{"formula": "CsRhTe2", "sg": "R-3m", "xc": "hybrid DFT (HSE06)", "remark": "without LO-TO splitting", "highest phonon wavenumber at q = 0 (without LO–TO splitting) [1/cm]": 205}
{"formula": "strontium palladium oxide (SrPdO₃)", "sg": "P6₃mc, hexagonal", "xc": "TPSS", "heat of formation [eV per atom]": -1.46}
{"formula": "Nb-Ta-Mo compound Nb₄Ta₃Mo₂", "sg": "P3̄m1, trigonal", "xc": "PET-OMAD-S (machine-learned potential)", "remark": "without LO-TO splitting", "highest phonon wavenumber at q = 0 (without LO–TO splitting) [1/cm]": 218}
{"formula": "scandium indium aluminum nitride (Sc₂InAlN₄)", "sg": "C2/m, monoclinic", "xc": "PET-OMat-S (machine-learned potential)", "volume per atom [Å3/atom]": 11.2}